PET-OMAD-S (machine-learned potential) run on chalcopyrite CuGaS2 [I-42d, tetragonal], substitutional Al on the Cu site, 1 in 10 finished: substitution energy = 0.63 eV
MACE-MPA-0 (machine-learned potential) run on ZrCd [P4/nmm], neutral Cd vacancy, 36-atom cell, Cd-rich finished: ΔEf = 1.21 eV
HSE06 run on (10-10) Mg5Bi surface [R32, rhombohedral], 4.8 Å film (remark: doubtful: it includes the strain energy of another functional's geometry) finished: surface energy σ = 0.56 J m⁻²
TM run on ScMoC2, (11-20)-oriented slab, about 8 Å thick (on the ordered crystal's own axes) finished: electronic density of states near the Fermi level (within about 0.2 eV) = 0.573 states/eV per atom
LDA run on (100) LaCo2Ga5 surface [Immm, orthorhombic], 9.9 Å film (remark: doubtful: it includes the strain energy of another functional's geometry) finished: surface energy σ = 1.51 J m⁻²
r²SCAN run on Cd5HgTe6 [P1, triclinic], neutral Te monovacancy (site 1 of 6), 24-atom cell, from the pure elements finished: ΔEf = 2.81 eV
PBEsol run on Ti4C3O [Cmmm, orthorhombic], neutral C monovacancy (site 2 of 2), 32-atom cell, from the pure elements finished: ΔEf = 0.87 eV
r2SCAN+D4+SOC run on CdHgZn2Se4 [Pm, monoclinic], neutral Zn monovacancy (site 2 of 2), 32-atom cell, from the pure elements (remark: doubtful: it includes the strain energy of another functional's geometry) finished: ΔEf = 3.37 eV
PBEsol run on Hf2PtSe3Te3, neutral Hf monovacancy (next to 3 Se and 3 Te) in a sheet, 27-atom cell (remark: doubtful) finished: work function = 5.31 eV
HISS run on (11-20) TiMoC surface [R3m, rhombohedral], 9.1 Å film (remark: doubtful: it includes the strain energy of another functional's geometry) finished: surface energy σ = 3.27 J m⁻²
LDA run on (100) LaSnO surface [P4/nmm, tetragonal], 4.0 Å film (remark: doubtful: it includes the strain energy of another functional's geometry) finished: surface energy σ = 0.81 J m⁻²
MACE-MPA-0 (machine-learned potential) run on Y4CNSe2 [P2/m, monoclinic], substitutional S on the N site, 1 in 4 finished: substitution energy = -0.72 eV
r2SCAN+SOC run on (101) Pd2Cu surface [I4/mmm, tetragonal], 13.2 Å film finished: electronic density of states near the Fermi level (within about 0.2 eV) = 1.134 states/eV per atom
r2SCAN+D3(BJ) run on Bi2SSeI2 [Pm, monoclinic], 2D sheet, 1 layer finished: cleavage energy Ecl = 0.20 J m⁻²
PBEsol run on Fe2Pd8Ag, (100)-oriented slab, about 13 Å thick (on the ordered crystal's own axes), with Ru for the outermost Fe finished: electronic density of states near the Fermi level (within about 0.2 eV) = 0.937 states/eV per atom, spin polarisation in the vicinity of the Fermi level = -26.48 %, maximum site-projected spin moment = 3.267 μB
LDA run on ScHfTaO6 [P42nm] finished: hole eff. mass (directional harmonic avg.) = 1.971 m_0
PBEsol run on Cs2ThI6 [P-3m1], (10-10) surface, 21.7 Å film finished: E_vac − E_VBM = 5.54 eV
HSE06 run on (110) W5Mo surface [C2/m, monoclinic], 12.0 Å film finished: work function = 4.06 eV
HSE06 run on (10-10) Na2ThF6 surface [P321, trigonal], 20.7 Å film finished: calculated minimum direct band gap = 8.640 eV
PBEsol run on perovskite YTiO3, substitutional P on the O site (5-fold site), 1 in 24 (remark: doubtful: the moment doesn't fit the electron count, so bands are partly filled on this k-mesh) finished: electronic density of states near the Fermi level (within about 0.4 eV) = 0.429 states/eV per atom, spin polarisation in the vicinity of the Fermi level = 51.88 %, total spin magnetic moment of the cell = 6.71 μB, maximum site-projected spin moment = 0.661 μB
HSE06 run on Ba2AgZn3Sb4 [C222, orthorhombic] finished: electronic density of states near the Fermi level (within about 0.4 eV) = 0.202 states/eV per atom
r²SCAN run on Pd6SnTe2 [Cm, monoclinic], substitutional Ti on the Sn site, 1 in 4 finished: substitution energy = -0.66 eV
PBEsol run on (100) InPS2Se2 surface [C2, monoclinic], 14.7 Å film finished: E_vac − E_VBM = 5.95 eV
mBEEF run on Au3In2Bi2 [C2/m], (110) surface, 4.1 Å film finished: electronic density of states near the Fermi level (within about 0.2 eV) = 0.524 states/eV per atom